Computed values

Task: estimate the HSE06 result for wurtzite AlN with Sc on 50% of the cation sites (stress-free, one quasi-random Al24Sc24N48 cell, single domain).
Answer: C11 289 GPa, C12 163 GPa, C13 141 GPa, C33 121 GPa and C44 119 GPa

Task: estimate the detailed balance with unit sticking on rev-vdW-DF2 result for HF adsorbate on Al3Ti(110), Al-terminated (remark: this method missed its lab check on binding energies).
Answer: log10(k_des/s⁻¹) at 200 °C 10.8, log10(k_des/s⁻¹) at 300 °C 11.2 and log10(k_des/s⁻¹) at 400 °C 11.4

Q: What does rev-vdW-DF2 give for a 4-atom Mo cluster on Si(111), with one CH3 on each top Si atom (unreacted with the surface) (remark: the same calculation in r2SCAN+rVV10 missed its lab check; may include a change of the surface itself; rests on an intact structure that is metastable against reacting with the surface)?
A: The energy of the heaped or upright form less the flat-lying form is -0.39 eV.

Task: estimate the r2SCAN on HSE06 geometries result for an aluminum–oxygen divacancy in theta-Al2O3 (charge +2, spin 3/2, on the Al site with 4 O at a mean 1.77 Å and the O site with 3 Al at a mean 1.83 Å, about Cs symmetry, nucleus: O with 3 Al at 1.75 to 1.85 Å, 2.65 Å from the atom with the most spin, mean of 2 alike) (remark: the ground state is unsure; in a test radical the isotropic part was over 25% off the all-electron value).
Answer: Fermi contact hyperfine coupling a_iso of ¹⁷O -3.11 MHz and axial component of the ¹⁷O hyperfine tensor, (A∥ − A_iso)/2 -2.20 MHz

Q: What does HSE06 give for the Pd interstitial in HfO2 in Pca2_1 (remark: a lower state may be missing; less sure for a partly filled d or f shell; the host's gap may be too narrow; this method missed its lab check)?
A: The (0/2-) charge transition level above the VBM is 4.81 eV, the (0/2-) charge transition level below the CBM is 1.26 eV, the (2-/4-) charge transition level above the VBM is 5.55 eV and the (2-/4-) charge transition level below the CBM is 0.52 eV.

Q: What does r2SCAN give for an O atom (neighbours Zn at 1.94 Å (which has 3 O), Zn at 2.03 Å (4 O), Zn at 2.04 Å (4 O), In at 2.10 Å (5 O); 1.7 Å from the defect) at an O vacancy (charge +2; the missing O was bonded to 1 In and 3 Zn; nearest metals Zn at 2.0 Å, Zn at 2.2 Å, Zn at 2.5 Å, In at 2.6 Å and Zn at 3.4 Å) in amorphous ternary oxide containing indium and zinc in a mole ratio of 1 to 1 (remark: such values missed their lab check; a learned potential made the glass)?
A: The electric quadrupole coupling constant C_Q of the O-17 nucleus is -2.21 MHz and the asymmetry parameter η of the electric field gradient tensor is 0.66.

Q: What does CCSD(T)//ωB97X-D3(BJ) give for cleavage of the SO2Cl–Cl bond in gas-phase SO2Cl2 (remark: not checked against measurements)?
A: The BDE at 0 K is 2.54 eV.

Task: estimate the HSE06 on r2SCAN geometries result for an O atom (bonded to 1 In and 2 Zn at 1.87 to 2.06 Å) in amorphous indium gallium zinc oxide with an atomic ratio of In:Ga:Zn = 2:1:1 (melt-quench model no. 5, without defects) (remark: such values missed their lab check; a learned potential made the glass).
Answer: electric quadrupole coupling constant C_Q of the O-17 nucleus 5.31 MHz

Q: What does r2SCAN give for an In atom (bonded to 6 O at 2.11 to 2.26 Å) in amorphous indium gallium zinc oxide with an atomic ratio of In:Ga:Zn = 2:1:2 (melt-quench model no. 4, without defects) (remark: such values missed their lab check, which had only other elements; a learned potential made the glass)?
A: The nuclear quadrupole interaction constant C_Q(¹¹⁵In) is -54 MHz and the asymmetry parameter η of the electric field gradient tensor is 0.61.

Q: What does B2GP-PLYP-D3(BJ)//ωB97X-D3(BJ) give for gaseous Hf(MeCp)(NMe2) (name: (dimethylamido)(methylcyclopentadienyl)hafnium) (remark: a ground state's spin is unsure)?
A: The relative electronic energy of the triplet (singlet = 0) is 0.16 eV.

Q: What does r2SCAN + a Boltzmann size-effect model give for C49 HfSi2 in Cmcm ((001) top surface, current along [100], single crystal with fully diffuse surfaces) (remark: not checked against measurements; its bulk resistivity comes from a calculation that missed its lab check)?
A: The ρ(295 K) of a square wire, w = h = 5 nm is 53.4 μΩ cm, the ρ(295 K) of a square wire, w = h = 10 nm is 33.7 μΩ cm and the ρ(295 K) of a square wire, w = h = 20 nm is 23.5 μΩ cm.

Q: What does HSE06 on r2SCAN geometries give for an O atom (bonded to 4 In; to 3 In without the defect; 2.40 Å from the defect) at an O vacancy holding one H (charge +1; as H on metal; the missing O was bonded to 2 In and 1 Zn; nearest metals In at 1.9 Å, In at 2.0 Å, In at 3.2 Å, Zn at 3.4 Å and In at 3.4 Å) in amorphous InGaZnO4 with a low mass density of 5.53 g cm⁻³ (remark: such values missed their lab check; a learned potential made the glass; includes a lasting rearrangement of the glass)?
A: The electric quadrupole coupling constant C_Q of the O-17 nucleus is -2.59 MHz.

Task: estimate the PBEsol ΔSCF on r2SCAN geometries result for Se on S's site in 2H-WS2 in P63/mmc (2H polytype, at the measured lattice, charge 0, atom: W with 5 S at 2.40 Å and 1 Se at 2.52 Å, 2.5 Å from the defect) (remark: such values missed their lab check, which had only other elements).
Answer: W 4f XPS chemical shift relative to the defect-free host -0.06 eV

Task: estimate the r2SCAN+rVV10 result for an N atom (bonded to 2 C and Ti, and to Ir of the surface; one of 2 alike) of intact adsorbed Ti(NMe2)4 on 0.25 ML O(fcc)/Ir(111)-(2×2) (coverage = 0.98/nm2) (remark: partly dissociated, with a bond stretched by over 18%).
Answer: shortest N–C bond length 1.47 Å, longest N-C bond distance 1.48 Å, N–Ti bond length 2.34 Å, N–Ir(surf) bond length 2.17 Å and height above the topmost non-hydrogen atom of the adsorbate-free surface 1.1 Å

Task: estimate the RPBE result for P on the Ru site in AlRu in Pm-3m (remark: not checked against measurements).
Answer: ΔE_f relative to the most stable P site (Ru-rich limit set by E_f = 0 for a native defect) 3.12 eV, ΔE_f relative to the most stable P site (Al-rich limit set by E_f = 0 for a native defect) 1.04 eV and E_f − E_f,min for P sites at mid-range chemical potentials 2.08 eV

Q: What does r2SCAN give for an Al vacancy in w-AlN (total spin moment of 2 μB in the +1 charge state and 3 μB in the 0 charge state) (remark: may be a broken-symmetry spin state; such values missed their lab check)?
A: The FWHM at 0 K of the luminescence from electron capture by a centre of charge +1 is 0.43 eV.